{"compound": "tetragonal NbAu4 (001) surface", "space_group": "I4/mmm", "system": "10.2 Å slab", "method": "hybrid DFT (HSE06)", "remark": "doubtful: it includes the strain energy of another functional's geometry", "surface energy σ [J/m²]": 0.82}
{"compound": "CaLa2Ru", "space_group": "C2/m", "method": "PET-MAD-S 1.6 (machine-learned potential)", "minimum optical phonon frequency ω_min at the Γ point (imaginary modes negative) [cm-1]": 48.33}